Calculated properties

bare Ru(0001), reaction Rh(acac)3 → C15H20O6Rh* + H* (by C-H scission; Rh(acac)3 = tris(acetylacetonato)rhodium) at a full inhibitor layer of aniline (bound by aniline → C6H6N* + ½ H2; 1.9 per nm²), less one molecule per cell,, 1.57 nm² cell, gas at 10 Pa by transition-state theory on optB88-vdW//r²SCAN+rVV10 (remark: not checked against measurements; assumes that the H is carried off; with estimated vibrations) -> log10 of the site-normalized net reaction rate in s⁻¹ at 150 °C, with competing channels neglected 4.1, log10 of the site-normalized net reaction rate in s⁻¹ at 250 °C, with competing channels neglected 4.1, log10 of the site-normalized net reaction rate in s⁻¹ at 350 °C, with competing channels neglected 4.0
Ta (110), bare, tetrakis(dimethylamido)hafnium adsorbed, 1.23 nm² surface unit cell, gas-phase pressure of 10 Pa by transition-state theory on rev-vdW-DF2//r²SCAN+rVV10 (remark: this method missed its lab check on desorption) -> log10 of the equilibrium fractional coverage by the intact molecule at 250 °C, ignoring reactions 0.0
bare TiN(100), reaction Ru(EtCp)(NC4H4) → C11H12NRu* + H* (by C-H scission, with the H going to the surface's N; Ru(EtCp)(NC4H4) = (ethylcyclopentadienyl)(pyrrolyl)ruthenium), 1.16 nm² cell by rev-vdW-DF2//r²SCAN+rVV10 (remark: r2SCAN+rVV10 missed its lab check on barriers; a lower, reacted state exists; crowded by its periodic images) -> barrier height measured from the adsorbed state 1.04 eV
bare C54-TiSi2(001), tetrakis(dimethylamido)hafnium adsorbed on a full inhibitor layer of acetic acid (bound by AcOH → C2H3O2* + H*; 3.2 per nm²), less one molecule per cell,, 1.57 nm² cell by r²SCAN+rVV10 (remark: not checked against measurements; the slab has a lower form) -> adsorption energy for molecular (undissociated) adsorption, negative if favorable -2.31 eV
bare W(110), reaction Si2Cl6 → Si(SiCl3)Cl2* + Cl* at a full inhibitor layer of (dimethylamino)trimethylsilane (bound by SiMe3(NMe2) → SiC5H14N* + ½ H2; 2.0 per nm²), 1.48 nm² cell, gas at 10 Pa by transition-state theory on rev-vdW-DF2//r²SCAN+rVV10 (remark: not checked against measurements; from a constrained structure, not a true saddle; the inhibitors move aside, over an unknown barrier; the top may be a constrained point on the way into the layer; with estimated vibrations) -> log10 of the reactive sticking coefficient at 400 °C -9.3
amorphous SiO2 with 4.1 OH per 100 Å² of surface, bis(ethylcyclopentadienyl)ruthenium adsorbed on a full inhibitor layer of (dimethylamino)dimethyl(3,3,3-trifluoropropyl)silane (bound by SiMe2(C2H4CF3)(NMe2) + H* → SiC5H10F3* + C2H7N; 2.1 per nm²), less one molecule per cell,, 1.45 nm² surface unit cell, gas-phase pressure of 10 Pa by transition-state theory on ωB97M-V//r²SCAN+rVV10 (remark: not checked against measurements; one patch of a glass that a learned potential made; the slab has a lower form; with estimated vibrations) -> log10 of the equilibrium fractional coverage by the intact molecule at 250 °C, ignoring reactions -2.8
Si(100)-(2×1), with one OH and one H on each dimer, and every OH on the same side of the row, reaction O-[C3H9Si]* + HfCl4 → O-HfCl3* + [C3H9Si]Cl at a full inhibitor layer of (dimethylamino)trimethylsilane (bound by SiMe3(NMe2) + H* → SiC3H9* + C2H7N; 3.4 per nm²), 1.18 nm² cell by ωB97M-V//r²SCAN+rVV10 (remark: not checked against measurements; from a constrained structure, not a true saddle) -> ΔETS (vs. separated reactants) 2.71 eV, barrier height measured from the adsorbed state 3.06 eV
amorphous InGaZnO4 with 6.9 OH per nm², RuO4 adsorbed, 1.16 nm² cell, gas at 10 Pa by transition-state theory on HSE06-D3(BJ)//r²SCAN+rVV10 (remark: not checked against measurements; one patch of a glass that a learned potential made; the slab has a lower form) -> log10 of the equilibrium fractional coverage by the intact molecule at 250 °C, ignoring reactions -5.7
amorphous HfO2 with 6.7 OH per nm², HfCl4 adsorbed on a full inhibitor layer of butyl(dimethylamino)dimethylsilane (bound by SiMe2(nBu)(NMe2) + H* → SiC6H15* + C2H7N; 2.5 per nm²), less one molecule per cell,, 1.19 nm² cell by transition-state theory on ωB97M-V//r²SCAN+rVV10 (remark: not checked against measurements; one patch of a glass that a learned potential made; with estimated vibrations) -> Arrhenius E_des for intact molecular desorption at 250 °C 1.77 eV, common logarithm of k_des in s⁻¹ for the molecularly adsorbed species leaving intact at 150 °C -3.5, common logarithm of k_des in s⁻¹ for the molecularly adsorbed species leaving intact at 250 °C 0.5, common logarithm of k_des in s⁻¹ for the molecularly adsorbed species leaving intact at 350 °C 3.2
a-Al2O3 with 7.2 F/nm², reaction Ru(tmm)(CO)3 → Ru(tmm)(CO)2* + CO (Ru(tmm)(CO)3 = tricarbonyl(trimethylenemethane)ruthenium) at a full inhibitor layer of aniline (bound by aniline → aniline*; 0.9 per nm²), surface cell area 1.11 nm² by ωB97M-V//r²SCAN+rVV10 (remark: not checked against measurements; an unconfirmed saddle; one patch of a glass that a learned potential made; the slab has a lower form) -> ΔETS (vs. separated reactants) 1.00 eV, barrier height measured from the adsorbed state 1.75 eV, shift of the transition-state energy by the inhibitor, inhibited less uninhibited surface, each at its best site 0.51 eV
Ru(dmpd)2-dosed a-TiO2, 4.1 OH/nm², i.e. O-H* + Ru(dmpd)2 → O-Ru(dmpd)* + Hdmpd, reaction Ru(dmpd)* + H2 → RuH(dmpd)* + H* (with that H on an atom that held the fragment), surface cell area 1.46 nm² by rev-vdW-DF2//r²SCAN+rVV10 (remark: not checked against measurements; one patch of a glass that a learned potential made; the precursor's own reaction is doubtful) -> barrier height measured from the adsorbed state 0.55 eV, ΔETS (vs. separated reactants) 0.18 eV, ΔE_rxn (separated reactants → adsorbed products) -0.52 eV
OH-terminated a-WO3 (4.1 OH/nm²) as a model for tungsten native oxide, reaction Ru(tmm)(CO)3 → Ru(tmm)(CO)2* + CO (Ru(tmm)(CO)3 = tricarbonyl(trimethylenemethane)ruthenium) at a full inhibitor layer of 3-hexyne (bound by hexyne + H* → C6H11*; 2.7 per nm²), surface cell area 1.46 nm² by HSE06-D3(BJ)//r²SCAN+rVV10 (remark: not checked against measurements; one patch of a glass that a learned potential made) -> ΔE_rxn (separated reactants → adsorbed products) 1.59 eV, reaction energy to the fully separated products, referenced to the separated reactants 1.60 eV
a-Si3N4 slab terminated by NH2 (4.3 nm⁻²) and NH (4.3 nm⁻²), tricarbonyl(trimethylenemethane)ruthenium adsorbed on a full inhibitor layer of 1,2-ethanedithiol (bound by ethanedithiol + NH2* → C2H5S2* + NH3; 3.4 per nm²), 1.16 nm² surface unit cell, gas-phase pressure of 10 Pa by transition-state theory on ωB97M-V//r²SCAN+rVV10 (remark: not checked against measurements; one patch of a glass that a learned potential made; the reference layer relaxed to a lower form; the slab has a lower form; with estimated vibrations) -> log10 of the equilibrium fractional coverage by the intact molecule at 250 °C, ignoring reactions -8.6
Si0.5Ge0.5(100)-(2×1):H (1 H per dimer atom), reaction Ge-H* + SiH3Cl → Ge-SiH3* + HCl, surface cell area 1.22 nm² by r²SCAN+rVV10 (remark: this method missed its lab check on barriers; one random arrangement of the alloy) -> barrier height measured from the adsorbed state 1.72 eV, ΔETS (vs. separated reactants) 1.44 eV
disordered RuO2 layer on Ru(0001), with 3.8 OH per nm² (a model of ruthenium's native oxide), tetrakis(dimethylamido)hafnium adsorbed on a full inhibitor layer of butanethiol (bound by BuSH + OH* → C4H9S* + H2O; 3.8 per nm²), surface cell area 1.57 nm² by r²SCAN+rVV10 (remark: not checked against measurements; includes a rearrangement of the surface; its electronic state is in doubt; one patch of a glass that a learned potential made) -> adsorption energy for molecular (undissociated) adsorption, negative if favorable -1.15 eV
amorphous MoO3, OH coverage 4.1 nm⁻² (native MoOx model), reaction Mo(C6H6)2 → C12H11Mo* + H* (by C-H scission, and then H2O leaves to the gas, taking the surface's OH with it), surface cell area 1.46 nm² by rev-vdW-DF2//r²SCAN+rVV10 (remark: not checked against measurements; a structure isn't fully relaxed; one patch of a glass that a learned potential made; other bonds change too) -> reaction energy from the separated reactants to the separated products, with the surface annealed -0.44 eV